First-principles data

CaI2(0001) covered by TiGe2(010) by r²SCAN+rVV10 (remark: this method failed a lab check: work of separation) -> work of interfacial separation 0.199 J/m^2
InN(10-10) covered by Ge(111) by r²SCAN+rVV10 -> work of interfacial separation 2.06 J/m^2, closest atomic contact across the interface 1.95 Å, interface dipole barrier 0.860 eV
OsSb2(010) covered by AlInAs2(100) [zincblende (110)] by r²SCAN+rVV10 -> work of interfacial separation 1.46 J/m^2, closest atomic contact across the interface 2.58 Å, interface dipole barrier 0.132 eV
InGaO3(10-10) covered by Hf(10-11) by r²SCAN+rVV10 (remark: this method failed a lab check: work of separation) -> work of interfacial separation 4.57 J/m^2
NiAl(110) covered by Pt(110) by r²SCAN+rVV10 -> work of interfacial separation 4.50 J/m^2, closest atomic contact across the interface 2.57 Å, junction contact potential 0.538 eV
CsHgF3(110) covered by ZnSnP2(110) by r²SCAN+rVV10 -> work of interfacial separation 1.26 J/m^2, closest atomic contact across the interface 1.63 Å, interface dipole barrier -0.214 eV
Cmc21 Sr2Nb2O7(010) on Pnma SrY2O4(001) by r²SCAN+rVV10 -> work of interfacial separation 0.867 J/m^2, closest atomic contact across the interface 2.39 Å, interface dipole barrier 0.101 eV
Al4C3(0001) covered by ThSe(100) by r²SCAN+rVV10 (remark: this method failed a lab check: work of separation) -> work of interfacial separation 0.837 J/m^2
Ru(10-10) covered by HfGe2(010) by r²SCAN+rVV10 -> work of interfacial separation 4.53 J/m^2, closest atomic contact across the interface 2.54 Å, junction contact potential -0.980 eV
CaSe(100) covered by ZnTe(110) by r²SCAN+rVV10 -> work of interfacial separation 0.390 J/m^2, closest atomic contact across the interface 2.55 Å, interface dipole barrier 0.938 eV
KYS2(10-14) covered by MgO(100) by r²SCAN+rVV10 -> work of interfacial separation 0.349 J/m^2, closest atomic contact across the interface 2.85 Å, interface dipole barrier 0.325 eV
TiN(100) covered by ScAl3(100), fit 2 by r²SCAN+rVV10 -> work of interfacial separation 2.43 J/m^2, closest atomic contact across the interface 1.97 Å, junction contact potential 1.74 eV
P6/mmm CoSn(0001) on P63/mmc Ru(0001) by r²SCAN+rVV10 -> work of interfacial separation 5.28 J/m^2, closest atomic contact across the interface 2.54 Å, junction contact potential -0.386 eV
Pd(111) covered by Al(111) by r²SCAN+rVV10 -> work of interfacial separation 5.15 J/m^2, closest atomic contact across the interface 2.51 Å, junction contact potential -1.28 eV
Ba2TiO4(001) covered by Hf(10-10), fit 2 by r²SCAN+rVV10 (remark: this method failed a lab check: work of separation) -> work of interfacial separation 1.42 J/m^2
AlAs(100) covered by BaTe(100) by r²SCAN+rVV10 -> work of interfacial separation 0.620 J/m^2, closest atomic contact across the interface 2.69 Å, interface dipole barrier -1.83 eV
Fd-3m LuRh2(111) on Fm-3m Ag(111) by r²SCAN+rVV10 -> work of interfacial separation 2.92 J/m^2, closest atomic contact across the interface 2.80 Å, junction contact potential 0.721 eV
Bi2Se3(0001) covered by NdMg2(111) by r²SCAN+rVV10 (remark: this method failed a lab check: work of separation) -> work of interfacial separation 2.24 J/m^2
BaTiF6(11-20) covered by HoTe(100) by r²SCAN+rVV10 (remark: this method failed a lab check: work of separation) -> work of interfacial separation 0.734 J/m^2
Pm-3n V3Sn(100) on P-421c Pd4S(001) by r²SCAN+rVV10 -> work of interfacial separation 4.42 J/m^2, closest atomic contact across the interface 2.39 Å, junction contact potential -0.894 eV
Cd(0001) on In2O3(0001) (corundum structure) by r²SCAN+rVV10 (remark: this method failed a lab check: a work of adhesion's change between two substrates) -> work of separation (WoS) 1.11 J/m^2, work of adhesion (capped at twice the metal surface energy) 0.919 J/m^2, θc 0 deg
Cs2GeF6(111) covered by TiB2(0001) by r²SCAN+rVV10 (remark: this method failed a lab check: work of separation) -> work of interfacial separation 1.72 J/m^2
Ga(001) covered by TiN(100) by r²SCAN+rVV10 -> work of interfacial separation 1.09 J/m^2, closest atomic contact across the interface 2.12 Å, junction contact potential -1.33 eV
PbS(110) covered by ZnTe(110), fit 3 by r²SCAN+rVV10 -> work of interfacial separation 0.826 J/m^2, closest atomic contact across the interface 2.33 Å, interface dipole barrier 0.760 eV